{"compound": "Al1 Co2 W3", "space_group": "P-1, #2", "method": "DFT-r2SCAN", "remark": "the magnetic order is undecided", "largest atomic magnetic moment [Bohr magnetons]": 2.16, "volume magnetization μ0M [T]": 0.31, "abs(P(EF)) [%]": 11, "energy advantage of parallel spin alignment over the best alternative arrangement [meV per magnetic atom]": 0.0}
{"compound": "O7 P2 V1", "space_group": "Pbca, #61", "method": "r2SCAN+U", "largest atomic magnetic moment [Bohr magnetons]": 0.81, "volume magnetization μ0M [T]": 0.09}
{"compound": "B2 Co2 O3 Se3", "space_group": "P1, #1", "method": "r2SCAN+rVV10", "largest atomic magnetic moment [Bohr magnetons]": 1.53, "volume magnetization μ0M [T]": 0.02, "abs(P(EF)) [%]": 9}
{"compound": "K1 La1 O6 Re1 Tc1", "space_group": "P21/m, #11", "method": "DFT-HSE06", "largest atomic magnetic moment [Bohr magnetons]": 1.45, "volume magnetization μ0M [T]": 0.00, "energy advantage of parallel spin alignment over the best alternative arrangement [meV per magnetic atom]": -405}
{"compound": "C1 Co1 F1 O3", "space_group": "P4/nmm, #129", "method": "r2SCAN+U+rVV10", "largest atomic magnetic moment [Bohr magnetons]": 2.83, "volume magnetization μ0M [T]": 0.00, "energy advantage of parallel spin alignment over the best alternative arrangement [meV per magnetic atom]": -183}
{"compound": "Cr3 S4", "space_group": "I41/amd, #141", "method": "r2SCAN+U", "largest atomic magnetic moment [Bohr magnetons]": 3.34, "volume magnetization μ0M [T]": 0.92, "abs(P(EF)) [%]": 100, "energy advantage of parallel spin alignment over the best alternative arrangement [meV per magnetic atom]": 43, "experimental value": "Cr3 S4 (monoclinic, C2/m): ordered moment = 2.3 μB (for Cr, neutron diffraction)"}
{"compound": "FeNi4SbTe2", "space_group": "Pc", "method": "DFT-r2SCAN", "largest atomic magnetic moment [Bohr magnetons]": 3.19, "volume magnetization μ0M [T]": 0.00, "abs(P(EF)) [%]": 0.00, "energy advantage of parallel spin alignment over the best alternative arrangement [meV per magnetic atom]": -77}
{"compound": "La6 Nb1 Ni1", "space_group": "P4/nmm, #129", "method": "DFT-r2SCAN", "largest atomic magnetic moment [Bohr magnetons]": 0.12, "volume magnetization μ0M [T]": 0.01, "abs(P(EF)) [%]": 4, "energy advantage of parallel spin alignment over the best alternative arrangement [meV per magnetic atom]": 62}
{"compound": "Fe1 Ga1 Mg1", "space_group": "Pnma, #62", "method": "DFT-r2SCAN", "remark": "the magnetic order is undecided", "largest atomic magnetic moment [Bohr magnetons]": 2.63, "volume magnetization μ0M [T]": 0.60, "abs(P(EF)) [%]": 36, "energy advantage of parallel spin alignment over the best alternative arrangement [meV per magnetic atom]": 0.0}
{"compound": "Fe2Ni3Si3", "space_group": "Cmcm", "method": "DFT-r2SCAN", "largest atomic magnetic moment [Bohr magnetons]": 2.34, "volume magnetization μ0M [T]": 0.00, "abs(P(EF)) [%]": 0.00, "energy advantage of parallel spin alignment over the best alternative arrangement [meV per magnetic atom]": -55}
{"compound": "Cu2(OH)3Cl", "space_group": "P21/m", "method": "r2SCAN+rVV10", "largest atomic magnetic moment [Bohr magnetons]": 0.69, "volume magnetization μ0M [T]": 0.00, "energy advantage of parallel spin alignment over the best alternative arrangement [meV per magnetic atom]": -8}
{"compound": "Bi2 Ni1 O5", "space_group": "P-1, #2", "method": "r2SCAN+U+rVV10", "remark": "the magnetic order is undecided", "largest atomic magnetic moment [Bohr magnetons]": 1.67, "volume magnetization μ0M [T]": 0.06, "energy advantage of parallel spin alignment over the best alternative arrangement [meV per magnetic atom]": -55}
{"compound": "Ti4Fe3Pd4Sn4", "space_group": "P-43m", "method": "DFT-r2SCAN", "remark": "the magnetic order is undecided", "largest atomic magnetic moment [Bohr magnetons]": 2.42, "volume magnetization μ0M [T]": 0.08, "abs(P(EF)) [%]": 6, "energy advantage of parallel spin alignment over the best alternative arrangement [meV per magnetic atom]": -23}
{"compound": "Co1 Ge1 Ti1", "space_group": "Pnma, #62", "method": "DFT-r2SCAN", "largest atomic magnetic moment [Bohr magnetons]": 0.91, "volume magnetization μ0M [T]": 0.24, "abs(P(EF)) [%]": 7, "energy advantage of parallel spin alignment over the best alternative arrangement [meV per magnetic atom]": 6}
{"compound": "La3MoS6", "space_group": "P21/m", "method": "r2SCAN+rVV10", "largest atomic magnetic moment [Bohr magnetons]": 1.32, "volume magnetization μ0M [T]": 0.00, "energy advantage of parallel spin alignment over the best alternative arrangement [meV per magnetic atom]": -150}
{"compound": "O1 V1", "space_group": "C2/m, #12", "method": "r2SCAN+U", "largest atomic magnetic moment [Bohr magnetons]": 2.14, "volume magnetization μ0M [T]": 0.00, "energy advantage of parallel spin alignment over the best alternative arrangement [meV per magnetic atom]": -471}
{"compound": "Bi2 Mn1 S6 Sn1", "space_group": "Pmn21, #31", "method": "r2SCAN+rVV10", "largest atomic magnetic moment [Bohr magnetons]": 4.22, "volume magnetization μ0M [T]": 0.00, "energy advantage of parallel spin alignment over the best alternative arrangement [meV per magnetic atom]": -16}
{"compound": "K7Co7O16", "space_group": "P-4", "method": "r2SCAN+U", "largest atomic magnetic moment [Bohr magnetons]": 2.83, "volume magnetization μ0M [T]": 0.19, "energy advantage of parallel spin alignment over the best alternative arrangement [meV per magnetic atom]": -302}
{"compound": "Fe5 Ge1 Zr1", "space_group": "P63/mmc, #194", "method": "DFT-r2SCAN", "largest atomic magnetic moment [Bohr magnetons]": 2.94, "volume magnetization μ0M [T]": 1.50, "abs(P(EF)) [%]": 31, "energy advantage of parallel spin alignment over the best alternative arrangement [meV per magnetic atom]": 118}
{"compound": "Ac6 O12 Os1", "space_group": "R-3, #148", "method": "DFT-r2SCAN", "remark": "the magnetic order is undecided", "largest atomic magnetic moment [Bohr magnetons]": 0.91, "volume magnetization μ0M [T]": 0.07, "energy advantage of parallel spin alignment over the best alternative arrangement [meV per magnetic atom]": 0.0}
{"compound": "As2 Ca1 Cu1 Fe1", "space_group": "I-4m2, #119", "method": "DFT-r2SCAN", "largest atomic magnetic moment [Bohr magnetons]": 2.95, "volume magnetization μ0M [T]": 0.00, "abs(P(EF)) [%]": 0.00, "energy advantage of parallel spin alignment over the best alternative arrangement [meV per magnetic atom]": -272.8}
{"compound": "Ni3 S4 Zn1", "space_group": "C2, #5", "method": "r2SCAN+rVV10", "largest atomic magnetic moment [Bohr magnetons]": 1.08, "volume magnetization μ0M [T]": 0.00}
{"compound": "Ag4 F14 Fe3 Li1", "space_group": "R-3m, #166", "method": "DFT-r2SCAN", "remark": "the magnetic order is undecided", "largest atomic magnetic moment [Bohr magnetons]": 3.94, "volume magnetization μ0M [T]": 0.20, "energy advantage of parallel spin alignment over the best alternative arrangement [meV per magnetic atom]": -63}
{"compound": "Mo2 O6 Sn1", "space_group": "P21/c, #14", "method": "r2SCAN+U+rVV10", "remark": "the magnetic order is undecided", "largest atomic magnetic moment [Bohr magnetons]": 1.25, "volume magnetization μ0M [T]": 0.44, "abs(P(EF)) [%]": 100, "energy advantage of parallel spin alignment over the best alternative arrangement [meV per magnetic atom]": 0.0}